Simulation summary

LDA gives Sr₅Ti₄O₁₃ in the Ruddlesden-Popper structure ((001) film clamped to the lattice of SrMoO3, space group Cmc21, the ideal Ruddlesden-Popper cell's axes a ≤ b) (remark: not checked against measurements; the cell is polar, so this may be a frozen ferroelectric's response) a point-charge polarization with formal ionic charges of 14.9 μC cm⁻². r2SCAN+rVV10 predicts that rutile TiO2 with 2 In for Ti and 2 interstitial Li in 8 formula units (lowest arrangement found, stress-free, space group C2, the ideal rutile cell's axes a ≤ b) (remark: not checked against measurements; the cell is polar, so this may be a frozen ferroelectric's response; undoped rutile TiO2 comes out much too soft; includes local shifts around the defects) has a point-charge polarization with formal ionic charges of 8.8 μC cm⁻². r2SCAN+rVV10 gives the 8-formula-unit perovskite SrTiO₃ cell containing 1 Y and 1 Ta in place of Ti atoms (lowest-energy configuration found, zero stress, space group P1, pseudocubic axes with a ≤ b ≤ c) (remark: not checked against measurements; the cell is polar, so this may be a frozen ferroelectric's response; omits the quantum motion that keeps real SrTiO3 non-polar; includes local shifts around the defects) a point-charge polarization with formal ionic charges of 21.3 μC cm⁻². r2SCAN+rVV10 gives r-TiO₂ (rutile phase) ((100) film strained 50% of the way to the lattice of SnO2, space group Pnn2, the ideal rutile cell's axes) (remark: not checked against measurements; the cell is polar, so this may be a frozen ferroelectric's response; undoped rutile TiO2 comes out much too soft) a point-charge polarization with formal ionic charges of 31.3 μC cm⁻². LDA gives rutile TiO2 with 1 Al for Ti and 1 F for O in 8 formula units (lowest arrangement found, (110) film clamped to the lattice of MoO2, space group P1, the ideal rutile cell's axes a ≤ b) (remark: not checked against measurements; the cell is polar, so this may be a frozen ferroelectric's response; undoped rutile TiO2 comes out much too soft; includes local shifts around the defects) a point-charge polarization with formal ionic charges of 10.3 μC cm⁻². r2SCAN+rVV10 predicts that perovskite CaTiO3 ((001) film at -3% biaxial strain, space group Pm, pseudocubic axes a ≤ b) (remark: not checked against measurements; the cell is polar, so this may be a frozen ferroelectric's response) has a point-charge polarization with formal ionic charges of 19.7 μC cm⁻². r2SCAN+rVV10 predicts that perovskite SrTiO3 with 1 Ba for Sr in 4 formula units ((001) film at -3% biaxial strain, space group Cmm2, pseudocubic axes a ≤ b) (remark: not checked against measurements; for one orientation of the dopants; the cell is polar, so this may be a frozen ferroelectric's response; omits the quantum motion that keeps real SrTiO3 non-polar; includes local shifts around the defects) has a point-charge polarization with formal ionic charges of 27.2 μC cm⁻². LDA gives (Ga, Cl) co-doped rutile TiO₂ with 2 Ga replacing Ti and 2 Cl replacing O in 8 formula units (most stable ordering identified (Cm), optimized at zero stress, undistorted rutile axes labeled so that a ≤ b) (remark: not checked against measurements; the cell is polar, so this may be a frozen ferroelectric's response; undoped rutile TiO2 comes out much too soft; includes local shifts around the defects) a point-charge polarization with formal ionic charges of 22.7 μC cm⁻². LDA gives Ruddlesden-Popper Sr3Ti2O7 with 4 Ba for Sr in 2 formula units (lowest arrangement found, stress-free, space group I4/mmm, the ideal Ruddlesden-Popper cell's axes a ≤ b) (remark: not checked against measurements; functionals disagree on whether it's polar; includes local shifts around the defects) a point-charge polarization with formal ionic charges of 0.0 μC cm⁻². LDA predicts that rutile TiO2 with 2 Al for Ti and 1 O vacancy in 8 formula units (lowest arrangement found, (101) film strained 50% of the way to the lattice of SnO2, space group P1, the ideal rutile cell's axes) (remark: not checked against measurements; the cell is polar, so this may be a frozen ferroelectric's response; undoped rutile TiO2 comes out much too soft; includes local shifts around the defects) has a point-charge polarization with formal ionic charges of 15.4 μC cm⁻². r2SCAN+rVV10 predicts that (B, F) co-doped rutile TiO₂ with 1 B replacing Ti and 1 F replacing O in 8 formula units (space group P1, lowest-energy configuration sampled, fully relaxed at zero pressure, a ≤ b in the parent rutile frame) (remark: not checked against measurements; the cell is polar, so this may be a frozen ferroelectric's response; undoped rutile TiO2 comes out much too soft; includes local shifts around the defects) has a point-charge polarization with formal ionic charges of 28.0 μC cm⁻². LDA predicts that rutile TiO2 with 1 Sn for Ti in 8 formula units ((110) film clamped to the lattice of SnO2, space group Cm, the ideal rutile cell's axes a ≤ b) (remark: not checked against measurements; the cell is polar, so this may be a frozen ferroelectric's response; undoped rutile TiO2 comes out much too soft; includes local shifts around the defects) has a point-charge polarization with formal ionic charges of 29.9 μC cm⁻². PBEsol gives perovskite SrTiO3 with 1 Zn for Ti and 2 Nb for Ti in 4 formula units (lowest arrangement found, stress-free, space group P1, pseudocubic axes a ≤ b ≤ c) (remark: not checked against measurements; the cell is polar, so this may be a frozen ferroelectric's response; omits the quantum motion that keeps real SrTiO3 non-polar; includes local shifts around the defects) a point-charge polarization with formal ionic charges of 12.9 μC cm⁻². r2SCAN+rVV10 gives perovskite CaTiO3 with 1 La for Ca and 1 Ga for Ti in 8 formula units (one quasi-random cell, stress-free, space group P1, pseudocubic axes a ≤ b ≤ c) (remark: not checked against measurements; the cell is polar, so this may be a frozen ferroelectric's response; includes local shifts around the defects) a point-charge polarization with formal ionic charges of 3.8 μC cm⁻². r2SCAN+rVV10 predicts that a SrTiO₃–BaTiO₃ perovskite superlattice with (111) orientation (2 and 2 cation planes in turn, stress-free, space group Cm, pseudocubic axes a ≤ b ≤ c) (remark: not checked against measurements; the cell is polar, so this may be a frozen ferroelectric's response; omits the quantum motion that keeps real SrTiO3 non-polar) has a point-charge polarization with formal ionic charges of 18.4 μC cm⁻². r2SCAN+rVV10 gives a rutile TiO₂ supercell (8 formula units) with 1 Y and 1 V substituting for Ti atoms (most stable ordering identified (Cm), optimized at zero stress, undistorted rutile axes labeled so that a ≤ b) (remark: not checked against measurements; functionals give different forms of the rutile cell; the cell is polar, so this may be a frozen ferroelectric's response; undoped rutile TiO2 comes out much too soft; includes local shifts around the defects) a point-charge polarization with formal ionic charges of 9.9 μC cm⁻².